First-principles data

At the harmonic transition-state theory on optB88-vdW//rev-vdW-DF2 level, the loss of one I atom from adsorbed ZnI2 to the Mo(110) surface, leaving ZnI* and I* (remark: the same calculation in rev-vdW-DF2 missed its lab check on barriers; the barrier may be far too high, as the path may not begin at the reactant's lowest pose; the path may not begin at the reactant's pose; no saddle, as the path falls straight to the products) shows a log10 of the reactive sticking coefficient at 300 °C of 0.0. According to DFT (r2SCAN), the aluminum–oxygen pair, where aluminum replaces silicon and oxygen is displaced from the center of a vacant nickel site, in NiSi [Pnma] (MnP-type, 96-site supercell, pair separation 1.85 Å, lattice-site separation 2.31 Å, no common host neighbors, O coordinated by 2 Si) has a shortest O-Si interatomic distance of 1.72 Å and an off-center displacement of O of 1.13 Å. According to ωB97M-V//ωB97X-D3(BJ), the gas-phase dissociation MgH(OiPr)⁺ → MgH⁺ + OiPr (remark: not checked against measurements) has a dissociation energy at 0 K of 2.27 eV. According to DFT (r2SCAN), a Ga atom (neighbours O at 1.79, 1.82 and 1.88 Å; nearest metal Zn at 3.10 Å; 1.86 Å from the defect) with the most spin in its sphere at an O vacancy (charge +1; the missing O was bonded to 1 In, 1 Ga and 2 Zn; nearest metals Ga at 1.9 Å, Zn at 2.0 Å, In at 2.5 Å, Zn at 2.6 Å and Zn at 3.3 Å) in amorphous InGaZnO4 (remark: a learned potential made the glass; it may ionize in a larger cell; this form is never the stable one in HSE06) has a s-orbital spin population in the atom's PAW sphere of 0.057 electrons, a p contribution to the atom's net spin in its projector augmented-wave (PAW) sphere of 0.070 electrons and a l = 2 spin population in the atom's PAW augmentation sphere of 0.011 electrons. At the B2GP-PLYP-D3(BJ)//ωB97X-D3(BJ) level, dissociative electron ionisation of isolated Zn(SH)2 (products: Zn(SH), SH⁺, 2 e⁻) (remark: not checked against measurements) shows a thermodynamic energy threshold E_thr at 0 K of 13.80 eV. At the LC-ωPBE-D3(BJ)/SMD//B3LYP-D4 level, the aqueous cleavage of the Si-C bond of Si(OH)3-CH2SiH3 (a cluster model of SiC or SiCO) by HF with H3O⁺ (3 further explicit waters, etchant at 1 mol/L, its parts already together, dissociative path) (remark: this method missed its lab check; the change with temperature is unreliable) shows a lg(k/s⁻¹) per bond from Eyring theory at 80 °C and c(preassociated etchant) = 1 mol/L of -11.3. According to transition-state theory on rev-vdW-DF2//r2SCAN+rVV10, the reaction [C2H5O]* + Hf(NEtMe)4 → NEtMe* + [C2H5O]Hf(NEtMe)3 (Hf(NEtMe)4 = tetrakis(ethylmethylamido)hafnium) at a full inhibitor layer of ethanol (bound by EtOH → C2H5O* + ½ H2; 6.7 per nm²) on bare W(110) (1.48 nm² cell, gas at 10 Pa) (remark: not checked against measurements; a structure isn't fully relaxed; an inhibitor lifts off the surface, over an unknown barrier; from a constrained structure, not a true saddle; the final products' energy is unknown; with estimated vibrations) has a log10 of the net rate per site in s⁻¹ at 150 °C, ignoring competing reactions of -58.8, a log10 of the net rate per site in s⁻¹ at 250 °C, ignoring competing reactions of -49.0 and a log10 of the net rate per site in s⁻¹ at 350 °C, ignoring competing reactions of -42.2. At the DFT (r2SCAN) level, an O atom (bonded to 4 In; 3.97 Å from the defect) at interstitial H (charge -1; as H on metal; nearest metals In at 1.9 Å, In at 2.0 Å, In at 2.9 Å, In at 3.1 Å and In at 3.1 Å) in In2O3 (amorphous) (remark: not checked against measurements; a learned potential made the glass; usually not the lowest form at this charge; without the cell's charged background, about 0.2 eV higher per unit of positive charge; with the core hole its sign may differ) shows an initial-state ΔBE(O 1s) vs. the O mean in the defect-free film of 0.18 eV and an O 1s binding energy shift in the initial-state approximation, relative to the same atom without the defect of -0.02 eV.